Calculations on a Ga vacancy paired with substitutional F on the O site in β-gallium sesquioxide (CN(Ga site) = 4 O at 1.84 Å on average, CN(O site) = 3 Ga at 1.91 Å on average, total moment 2 μ_B in the 0 charge state and 1 μ_B in the -1 charge state) with DD-r2SCAN (remark: the carrier changes its orbital on the way; the host also self-traps holes; such barriers missed their lab check, and real ones can be far lower) yield a hole capture barrier from Marcus theory (initial charge state -1) of 0.04 eV. With ωB97M-V/SMD//B3LYP-D4, we obtain for the intermediate in the aqueous oxidation of the Si-H bond of Si-H at a corner of a ten-atom cage cut from silicon and capped with H, as on a (111) face (a cluster model of silicon) by H2O2 with F⁻ (3 further explicit waters, etchant at 1 mol/L, its parts already together, multistep oxidation; at this point: adduct) a WBI(Si–H_leaving) of 0.89, an IAO net charge q(Si) of the central atom of 0.42 e, an intrinsic atomic orbital (IAO) charge of the departing hydrogen of -0.15 e and a Wiberg bond order (WBO) of the new silicon–oxygen bond of 0.39. With r²SCAN, we obtain for V solute in orthorhombic molybdenum mononitride (Pnma) (chemical potentials bounded by the elemental phases or spontaneous vacancy formation, competing compounds not considered) (remark: this method missed its lab check; the perfect host can distort, which makes this less sure; this route is in doubt) an equilibrium activation energy Q for diffusion via Mo vacancies in the Mo-rich limit, measured from its lowest-energy site of 3.38 eV and a N-rich equilibrium activation enthalpy of diffusion via V_Mo, with its most stable site as the zero of energy of 2.36 eV. With HSE06, we obtain for substitutional Ti on the Al site paired with substitutional Hf on the Al site in 2H-aluminium nitride (charge 0, spin 1, about C1 symmetry, nucleus: Al with 4 N at 1.82 to 1.90 Å, 3.23 Å from the atom with the most spin) (remark: the isotropic part lacks core polarization) a ²⁷Al isotropic hyperfine coupling constant of 21.1 MHz and a ²⁷Al anisotropic hyperfine constant b (A∥ = a + 2b) of 1.28 MHz. With rev-vdW-DF2, we obtain for the adjacent Nb_W–C_Se complex in free-standing monolayer 2H-WSe2 (remark: not checked against measurements) a formation energy when neutral (from bcc Nb, graphite, bcc W and solid Se) of 2.21 eV. With HSE06, we obtain for a Si dangling bond (backed by two Si and one Ge, a model of the Pb1 centre) with added H near the interface of SiO2 on biaxially strained Si0.75Ge0.25(001) (in-plane lattice constant of Si) (1.0 Å deep in Si0.75Ge0.25, measured from interface 1) (remark: one site in one model; a lower structure may be missing; this method missed its lab check) a binding energy of H relative to an interstitial H 8.3 Å into the Si0.75Ge0.25, EF at the VBM of Si0.75Ge0.25 (positive = bound) of 2.16 eV, an E_bind(H) w.r.t. H_i 8.3 Å into Si0.75Ge0.25, positive if bound, EF = E_midgap of Si0.75Ge0.25 of 2.62 eV and a dissociation energy to interstitial H 8.3 Å inside the Si0.75Ge0.25, Fermi level at the bottom of the Si0.75Ge0.25 conduction band of 2.03 eV. With RPBE//rev-vdW-DF2, we obtain for the reaction Pt(CH3)3(Cp)* → Pt(CH3)2(Cp)* + CH3* on Si-terminated PtSi(011) (axes b < a < c) precovered with 17.7 Pt per nm² (slab area 1.58 × 10⁻¹⁴ cm² per cell) (remark: an adsorbed state may be short-lived; the barrier may be far too high, as the path may not begin at the reactant's lowest pose) an activation energy (Ea) relative to the adsorbed reactant state of 1.15 eV. With r2SCAN with a full core hole, we obtain for an O atom (neighbours Ga at 1.90 Å (which has 4 O), In at 2.18 Å (5 O), In at 2.27 Å (6 O), In at 2.27 Å (5 O)) in amorphous InGaZnO4 (cooled at 3 K/ps) (defect-free, quenched sample 3, 1 eV broadening, energy scale calibrated to ZnO's measured peak) (remark: not checked against measurements; a learned potential made the glass) a cross section at the 1st of 3 maxima in the O K-edge NEXAFS spectrum of 1.27 Mb, an O K-edge XAS intensity at the top of peak 2 of 3 (as a cross section) of 0.78 Mb and a maximum cross-section of the 3rd of 3 peaks in the O K-edge absorption spectrum of 0.39 Mb. Calculations on the wet-etch step hydrolysing the Ge-H bond of Ge(GeH3)3-H (Ge cluster model) with water and assisting H3PO4 (explicit solvation by 3 extra waters, 1 molar etchant, direct channel, not via an adduct) with LC-ωPBE-D3(BJ)/SMD//B3LYP-D4 (remark: this method missed its lab check; ωB97M-V's barriers for Ge and SiGe are far above those from measured etch rates) yield a Gibbs energy of activation at 25 °C taken as the largest increase from the reactants or any preceding minimum of 157.2 kJ/mol and a log10 of the per-bond transition state theory rate in s⁻¹ at 25 °C in 1 M etchant of -14.8. With r2SCAN+rVV10, we obtain for perovskite-phase BaZrO3 with Hf occupying 4 of the Zr sites in 8 formula units (single SQS, zero stress, space group P42/mmc) (remark: not checked against measurements) a Zr-site ECoN of 6, a maximum zirconium offset with respect to its site in the ideal structure of 0.00 angstrom, a ⟨Hf–X⟩ bond length of 2.085 angstrom, a shortest nearest-neighbour bond length at Hf sites of 2.080 angstrom, a Hf-site ECoN of 6 and a maximum hafnium offset with respect to its site in the ideal structure of 0.00 angstrom. Calculations on substitutional F on the O site paired with substitutional C on the O site in α-quartz silicon(IV) oxide (N↑ − N↓ equivalent to 0 μB at q = +1 and 1 μB at q = 0) with DD-r2SCAN (remark: such barriers missed their lab check, and real ones can be far lower) yield a classical hole capture barrier at charge 0 from the configuration coordinate diagram of 0.73 eV and a hole capture barrier from Marcus theory (initial charge state 0) of 0.51 eV. Calculations on Sr on Hf's site next to Y on Hf's site in HfO2 (Pca21) (charge 0, spin 1/2, about C1 symmetry, nucleus: Y with 8 O at 2.10 to 2.53 Å, part of the defect, 4.34 Å from the atom with the most spin) with PBEsol on HSE06 geometries (remark: a lower, rearranged state exists; the electron may be partly the host's own; the isotropic part lacks core polarization) yield a ⁸⁹Y isotropic hyperfine coupling constant of 0.30 MHz and an anisotropic ⁸⁹Y hyperfine parameter b (A∥ = a + 2b) of -0.59 MHz.